Calculated properties

At the HSE level, a zinc substitutional next to carbon at an interstitial site in diamond cubic Si in Fd-3m, no. 227 (net spin 1 μB at charge -1 and 0 μB at charge -2, in a metastable form at charge -1) (remark: the same atoms are lower as another defect; such values missed their lab check) shows a Franck–Condon relaxation energy in charge state -1 after a vertical transition from charge state -2 of 0.10 eV, a HR factor, q = -1, starting at the q = -2 geometry of 3.2, an accepting-mode phonon energy ħΩ for charge state -1, along the -1/-2 configuration coordinate of 31 meV, a Franck–Condon relaxation energy in charge state -2 after a vertical transition from charge state -1 of 0.10 eV, a HR factor, q = -2, starting at the q = -1 geometry of 3.2 and an accepting-mode phonon energy ħΩ for charge state -2, along the -1/-2 configuration coordinate of 31 meV.

At the DD-r²SCAN level, strontium on the hafnium site next to an oxygen vacancy in m-HfO₂ (on the O site with 3 Hf neighbours at a mean 2.08 Å, net spin 0 μB at charge +2 and 1 μB at charge +1, in a metastable form at charge +2) (remark: may be a broken-symmetry spin state; one charge is never the lowest (negative U); such values missed their lab check) shows a Franck–Condon relaxation energy in charge state +1 after a vertical transition from charge state +2 of 1.52 eV.

According to DD-r²SCAN, technetium on the silicon site in beta-Si₃N₄ in P6₃/m, no. 176 (net spin 1 μB at charge +2 and 2 μB at charge +1) (remark: such values missed their lab check) has a Franck–Condon relaxation energy in charge state +2 after a vertical transition from charge state +1 of 0.71 eV, a HR factor, q = +2, starting at the q = +1 geometry of 12, an accepting-mode phonon energy ħΩ for charge state +2, along the +2/+1 configuration coordinate of 47 meV, a Franck–Condon relaxation energy in charge state +1 after a vertical transition from charge state +2 of 0.74 eV, a HR factor, q = +1, starting at the q = +2 geometry of 13 and an accepting-mode phonon energy ħΩ for charge state +1, along the +2/+1 configuration coordinate of 48 meV.

According to HISS, Mg on Al's site next to interstitial H in alpha-Al2O3 in R-3c (net spin 1 μB at charge -1 and 0 μB at charge -2, in a metastable form at charge -1) (remark: one charge is never the lowest (negative U); the pair isn't bound at some charges; such values missed their lab check) has a Franck–Condon relaxation energy in charge state -1 after a vertical transition from charge state -2 of 2.78 eV, a HR factor, q = -1, starting at the q = -2 geometry of 48, an accepting-mode phonon energy ħΩ for charge state -1, along the -1/-2 configuration coordinate of 54 meV, a Franck–Condon relaxation energy in charge state -2 after a vertical transition from charge state -1 of 2.68 eV, a HR factor, q = -2, starting at the q = -1 geometry of 46 and an accepting-mode phonon energy ħΩ for charge state -2, along the -1/-2 configuration coordinate of 54 meV.

At the DD-r²SCAN level, aluminum on the germanium site in hexagonal GeO₂ (net spin 1 μB at charge 0 and 0 μB at charge -1) (remark: such values missed their lab check) shows a Franck–Condon relaxation energy in charge state 0 after a vertical transition from charge state -1 of 1.29 eV, a HR factor, q = 0, starting at the q = -1 geometry of 33, an accepting-mode phonon energy ħΩ for charge state 0, along the 0/-1 configuration coordinate of 33 meV, a Franck–Condon relaxation energy in charge state -1 after a vertical transition from charge state 0 of 1.63 eV, a HR factor, q = -1, starting at the q = 0 geometry of 35 and an accepting-mode phonon energy ħΩ for charge state -1, along the 0/-1 configuration coordinate of 42 meV.

At the HISS level, boron on the silicon site next to magnesium on the silicon site in 4H-SiC (on the quasi-cubic site of Si and the quasi-cubic site of Si, net spin 3 μB at charge 0 and 2 μB at charge -1, in a metastable form at charge -1) (remark: the spin is unsure; such values missed their lab check) shows a Franck–Condon relaxation energy in charge state 0 after a vertical transition from charge state -1 of 0.38 eV, a HR factor, q = 0, starting at the q = -1 geometry of 5.9, an accepting-mode phonon energy ħΩ for charge state 0, along the 0/-1 configuration coordinate of 56 meV, a Franck–Condon relaxation energy in charge state -1 after a vertical transition from charge state 0 of 0.39 eV, a HR factor, q = -1, starting at the q = 0 geometry of 5.4 and an accepting-mode phonon energy ħΩ for charge state -1, along the 0/-1 configuration coordinate of 65 meV.

At the HISS level, Ga on Si's site next to Zr on Si's site in α-quartz SiO2 in P3221 (net spin 2 μB at charge +1 and 1 μB at charge 0, in a metastable form at charge 0) (remark: it has rearranged away from the named sites; the same atoms are lower as another defect; from an extrapolated curve; such values missed their lab check) shows a Franck–Condon relaxation energy in charge state +1 after a vertical transition from charge state 0 of 3.02 eV.

According to HSE, indium on the gallium site next to a gallium vacancy in wurtzite GaN (net spin 2 μB at charge +1 and 3 μB at charge 0) (remark: the same atoms are lower as another defect; may be a broken-symmetry spin state; the spin is unsure; such values missed their lab check) has a Franck–Condon relaxation energy in charge state +1 after a vertical transition from charge state 0 of 0.47 eV, a HR factor, q = +1, starting at the q = 0 geometry of 13, an accepting-mode phonon energy ħΩ for charge state +1, along the +1/0 configuration coordinate of 28 meV, a Franck–Condon relaxation energy in charge state 0 after a vertical transition from charge state +1 of 0.36 eV, a HR factor, q = 0, starting at the q = +1 geometry of 11 and an accepting-mode phonon energy ħΩ for charge state 0, along the +1/0 configuration coordinate of 24 meV.